Computed values

Task: estimate the r²SCAN on r²SCAN+rVV10 geometries result for a C atom (bonded to H, N and C; one of 2 alike) of intact adsorbed pyridine on clean monoclinic ZrO₂(1̄11) slab (surface coverage 0.75 nm⁻²).
Answer: ground-state partial charge on C from Bader analysis 0.44 e, Bader charge on core-ionised C, counting the hole's positive charge -0.71 e, ΔN_Bader of the adsorbate (core-hole state minus ground state, overestimates charge transfer) 0.17 and max–min spread in initial-state C 1s chemical shifts among like atoms 0.08 eV

Q: What does ωB97M-V//ωB97X-D3(BJ) give for the gas-phase dissociative electron attachment e⁻ + InH2(iPr) → InH2⁻ + iPr (remark: not checked against measurements)?
A: The 0 K thermochemical limit for the reaction is 0.94 eV.

Task: estimate the CCSD(T)//ωB97X-D3(BJ) result for the gas-phase dissociative ionization e⁻ + SiMe(OMe)3 → SiMe(OMe)2⁺ + OCH3 + 2 e⁻ (remark: not checked against measurements).
Answer: 0 K thermochemical limit for the reaction 11.26 eV

Q: What does LAK on r²SCAN geometries give for an O atom (bonded to 1 In and 2 Ga; 2.74 Å from the defect) at an O vacancy (charge 0; the missing O was bonded to 2 In and 1 Ga; nearest metals Ga at 1.2 Å, In at 1.8 Å, In at 2.6 Å, Ga at 3.3 Å and Zn at 3.6 Å) in low-density amorphous InGaZnO₄ (5.53 g/cm³) (remark: such values missed their lab check; a learned potential made the glass)?
A: The nuclear quadrupole coupling constant C_Q of ¹⁷O is 4.62 MHz.